ordered Ta0.5Nb0.5W [Imm2]
functional: r²SCAN
ρ(300 K): 7.6 micro-ohm cm

AuAgBa2O4 [C2/m]
functional: MS0
remark: doubtful
electron band mass: 0.63 m_0

ZnLi4N2 [R-3m]
functional: GGA-PBEsol
lowest zone-center optical phonon frequency (negative if imaginary): 205.1 cm⁻¹
⟨ε_∞⟩: 5.603
average lattice thermal conductivity at 300 K: 6.637 W/(m·K)
in-plane (⊥ c) lattice thermal conductivity at 300 K: 5.471 W/(m·K)
c-axis lattice thermal conductivity at 300 K: 8.969 W/(m·K)
κ_l,avg (300 K, no isotope scattering): 6.803 W/(m·K)

Ti3S2Se4 [P-3m1]
functional: rVV10
average volume per atom: 21.4 A^3/atom